First-principles data

ZnAg₂GeSe₄ (I-4), Tm at the Ag position, multiplicity 2, Wyckoff letter c, fractional position 0, 0.5, 0.25 by r2SCAN with HSE06 band edges (remark: further charges may be stable; 4f levels left out) -> E(0/2+) - E_VBM 1.04 eV, E_CBM - E(0/2+) 0.22 eV
Cu2HgIn2S5 (Cm), Fe on Cu's site, site 2a at 0 0 0 by r2SCAN with HSE06 band edges (remark: further charges may be stable) -> E(1+/2+) - E_VBM 0.04 eV, E_CBM - E(1+/2+) 0.71 eV
AgBiP2S6 (P-1), F on S's site, site 2i at 0.18 0.82 0.08 by HSE06 -> E(1+/3+) - E_VBM 0.05 eV, E_CBM - E(1+/3+) 1.86 eV, E(1-/1+) - E_VBM 1.58 eV, E_CBM - E(1-/1+) 0.33 eV
Bi2Ti2O7 (C2/m, monoclinic), chlorine-for-oxygen substitution (Cl_{O}), Wyckoff position 8j (0.23, 0.33, 0.74) by HSE06 (remark: further charges may be stable) -> E(0/1+) - E_VBM 3.22 eV, E_CBM - E(0/1+) 0.64 eV